DFT results

LDA run on N2 Ta1 W1 (P-3m1), constrained to the TaNbN2 lattice finished: density of states N(E) averaged over approximately EF ± 0.4 eV = 0.384 states/eV per atom
LDA run on B1 Pt4 U1 (P6/mmm), under biaxial strain of +1% in the (11-20) plane finished: density of states N(E) averaged over approximately EF ± 0.4 eV = 1.519 states/eV per atom, near-EF spin polarization = 75.29 %, maximum local spin moment = 1.984 Bohr magnetons, average in-plane stress (tensile positive) = 4.224 GPa